First-principles data

PbNaP(10-10) (P6_3mc); r2SCAN+rVV10; work function: 3.26 eV
Ir3ScB (P4/mbm); DFT (r2SCAN); density: 15.39 g/cm³; energy above competing phases: 142 meV/atom; cohesive energy: 6.97 eV/atom; states at Fermi level: 0.68 per eV per atom
Lu2Mo4O15 (P21/c); AMSET without the carriers' screening of phonons (r2SCAN's bands fitted to HSE06's, with spin-orbit coupling); mobility of electrons at 900 K by AMSET: 0.0 cm²/(V s); peak power factor with electrons at 900 K by AMSET: 0.1 μW/(cm K²); Seebeck coefficient with 10¹⁹ electrons per cm³ at 900 K by AMSET: -512 μV/K; peak figure of merit with electrons at 900 K for an assumed lattice: 0.01; mobility of electrons at 900 K by AMSET along the second-best axis: 0.0 cm²/(V s); rate at which polar phonons scatter electrons in the pure crystal at 900 K: 1424.4 per ps
CoSiSe (P2_1/c); r2SCAN+rVV10; formation energy: -0.33 eV per atom